Simulation summary

Task: estimate the HISS result for S on O's site in HfZrO4 [Pc] (on the O site with 2 Hf + 1 Zr neighbours at a mean 2.11 Å, net spin 1 μB at charge +3 and 0 μB at charge +2, in a metastable form at charge +3) (remark: one charge is never the lowest (negative U)).
Answer: ΔQ in the one-dimensional configuration coordinate diagram (+3/+2) 3.13 amu^½ Å and max. atomic displacement, +3/+2 0.28 Å

Q: What does r²SCAN give for Bi on Ga's site in beta-Ga2O3 [C2/m] (on the Ga site with 6 O neighbours at a mean 2.00 Å, net spin 1 μB at charge +1 and 0 μB at charge 0)?
A: The ΔQ in the one-dimensional configuration coordinate diagram (+1/0) is 1.79 amu^½ Å and the max. atomic displacement, +1/0 is 0.13 Å.

Task: estimate the HISS result for a selenium–fluorine defect pair ($\mathrm{Se_{Si}}$–$\mathrm{F_{i}}$) in Si (spin magnetic moments of 0 and 1 μB in charge states +1 and 0, respectively) (remark: it has rearranged away from the named sites).
Answer: ΔQ in the one-dimensional configuration coordinate diagram (+1/0) 0.58 amu^½ Å and max. atomic displacement, +1/0 0.09 Å

Task: estimate the r²SCAN result for substitutional platinum ($\mathrm{Pt_{C}}$) in diamond (C) (spin magnetic moments of 1 and 0 μB in charge states +1 and 0, respectively) (remark: the spin is unsure).
Answer: ΔQ in the one-dimensional configuration coordinate diagram (+1/0) 2.53 amu^½ Å and max. atomic displacement, +1/0 0.16 Å

Q: What does HSE give for a carbon–lithium defect pair ($\mathrm{C_{O}}$–$\mathrm{Li_{i}}$) in α-quartz SiO$_2$ [P3$_2$21, no. 154] (spin-polarized, total moment 1 μB at charge state +2 and 2 μB at charge state +1, not the lowest-energy structure but a metastable one at charge state +2) (remark: one charge is never the lowest (negative U); it has rearranged away from the named sites; the pair isn't bound at some charges)?
A: The ΔQ in the one-dimensional configuration coordinate diagram (+2/+1) is 5.84 amu^½ Å and the max. atomic displacement, +2/+1 is 1.76 Å.

Task: estimate the DD-r2SCAN result for a substitutional vanadium impurity at the zirconium site in monoclinic ZrO$_2$ (spin magnetic moments of 1 and 0 μB in charge states +2 and +1, respectively) (remark: the same atoms are lower as another defect).
Answer: ΔQ in the one-dimensional configuration coordinate diagram (+2/+1) 2.55 amu^½ Å and max. atomic displacement, +2/+1 0.16 Å

Q: What does HISS give for a vacancy–vacancy defect pair ($\mathrm{V_{O}}$–$\mathrm{V_{Zn}}$) in ZnO (spin magnetic moments of 1 and 0 μB in charge states +1 and 0, respectively)?
A: The ΔQ in the one-dimensional configuration coordinate diagram (+1/0) is 2.83 amu^½ Å and the max. atomic displacement, +1/0 is 0.18 Å.

Q: What does HSE give for a carbon–carbon defect pair ($\mathrm{C_{Si}}$–$\mathrm{C_{Si}}$) in beta-Si$_3$N$_4$ (spin-polarized, total moment 0 μB at charge state 0 and 1 μB at charge state -1, not the lowest-energy structure but a metastable one at charge state 0) (remark: one charge is never the lowest (negative U); the pair isn't bound at some charges)?
A: The ΔQ in the one-dimensional configuration coordinate diagram (0/-1) is 0.93 amu^½ Å and the max. atomic displacement, 0/-1 is 0.12 Å.